Calculated properties

| crystal | symmetry | case | functional | median phonon mean free path for heat conduction [nm] | median group velocity of heat-carrying phonons [km s⁻¹] | median τ$_{ph}$ (heat carriers) [ps] |
|---|---|---|---|---|---|---|
| tetragonal magnesium phosphide (Mg$_{3}$P$_{2}$) | P4$_{2}$/nmc | at 600 K | r2SCAN | 27 | 3.4 | 6.2 |